formula; symmetry; theory; result
AgSrBa2; R3m; DFT-PBEsol; "elastic constant C13 7.45 GPa; elastic constant C33 21.07 GPa; elastic constant C44 4.55 GPa; Poisson's ratio (Hill average) 0.349; longitudinal speed of sound in a polycrystal 2.025 km/s; transverse speed of sound in a polycrystal 0.975 km/s"
TaZrScO6; P42nm; DFT-PBEsol; "elastic constant C13 144.1 GPa; elastic constant C33 449.5 GPa; elastic constant C44 93.07 GPa; Poisson's ratio (Hill average) 0.300; longitudinal speed of sound in a polycrystal 7.315 km/s; transverse speed of sound in a polycrystal 3.907 km/s"
Co2FeScC; P4/mmm; DFT-PBEsol; "elastic constant C13 126.4 GPa; elastic constant C33 459.6 GPa; elastic constant C44 105.5 GPa; largest spin moment on one atom 0.508 μB; Poisson's ratio (Hill average) 0.279; longitudinal speed of sound in a polycrystal 7.445 km/s"
Ga3AlB4N8; P3m1; DFT-PBEsol; "elastic constant C13 103.9 GPa; elastic constant C33 691.9 GPa; elastic constant C44 115.5 GPa; Poisson's ratio (Hill average) 0.266; Vickers hardness (empirical estimate) 20.81 GPa"
Cr3WTi2; P4/mmm; DFT (r2SCAN); "elastic constant C13 98.06 GPa; elastic constant C33 233.1 GPa; elastic constant C44 57.59 GPa; largest spin moment on one atom 2.348 μB; Poisson's ratio (Hill average) 0.312; longitudinal speed of sound in a polycrystal 5.380 km/s"
ZnMn2C; P63/mmc; DFT-PBEsol; "elastic constant C13 114.1 GPa; elastic constant C33 295.1 GPa; elastic constant C44 97.84 GPa; largest spin moment on one atom 1.848 μB; Poisson's ratio (Hill average) 0.271"
YHBrI; P63mc; rVV10; "elastic constant C13 9.88 GPa; elastic constant C33 36.51 GPa; elastic constant C44 7.60 GPa; Poisson's ratio (Hill average) 0.262"
Al4Co3Mn; P4/mmm; DFT-PBEsol; "elastic constant C13 130.9 GPa; elastic constant C33 244.2 GPa; elastic constant C44 151.0 GPa; largest spin moment on one atom 1.958 μB; Poisson's ratio (Hill average) 0.239; longitudinal speed of sound in a polycrystal 7.340 km/s"
Ni8Co3Fe; P-31m; DFT (r2SCAN); "elastic constant C13 120.7 GPa; elastic constant C33 403.5 GPa; elastic constant C44 79.49 GPa; largest spin moment on one atom 3.104 μB; Poisson's ratio (Hill average) 0.309; longitudinal speed of sound in a polycrystal 6.168 km/s"
Co5Fe4; I4/mmm; DFT-PBEsol; "elastic constant C13 181.1 GPa; elastic constant C33 303.9 GPa; elastic constant C44 148.7 GPa; largest spin moment on one atom 2.644 μB; Poisson's ratio (Hill average) 0.298; longitudinal speed of sound in a polycrystal 6.405 km/s"
Sc2PBi; R-3m; DFT-PBEsol; "elastic constant C13 70.22 GPa; elastic constant C33 117.8 GPa; elastic constant C44 49.68 GPa; Poisson's ratio (Hill average) 0.358; longitudinal speed of sound in a polycrystal 4.291 km/s; transverse speed of sound in a polycrystal 2.018 km/s"
Ni4PdPtFe6; P4mm; DFT-PBEsol; "elastic constant C13 163.3 GPa; elastic constant C33 314.3 GPa; elastic constant C44 134.9 GPa; largest spin moment on one atom 2.752 μB; Poisson's ratio (Hill average) 0.290"
SrCu2Sn; R-3m; DFT-PBEsol; "elastic constant C13 18.42 GPa; elastic constant C33 72.33 GPa; elastic constant C44 18.44 GPa; Poisson's ratio (Hill average) 0.277; longitudinal speed of sound in a polycrystal 3.902 km/s; transverse speed of sound in a polycrystal 2.168 km/s"
GaZn2Au; P4/mmm; DFT-PBEsol; "elastic constant C13 81.85 GPa; elastic constant C33 246.4 GPa; elastic constant C44 46.69 GPa; Poisson's ratio (Hill average) 0.389"
CrY2MgB; P4/mmm; hybrid DFT (HSE06); "elastic constant C13 26.02 GPa; elastic constant C33 135.7 GPa; elastic constant C44 31.06 GPa; largest spin moment on one atom 3.215 μB; Poisson's ratio (Hill average) 0.262; longitudinal speed of sound in a polycrystal 5.366 km/s"
ZnLiNaTe2; P3m1; DFT-PBEsol; "elastic constant C13 14.01 GPa; elastic constant C33 40.25 GPa; elastic constant C44 11.52 GPa; Poisson's ratio (Hill average) 0.276; longitudinal speed of sound in a polycrystal 3.212 km/s; transverse speed of sound in a polycrystal 1.786 km/s"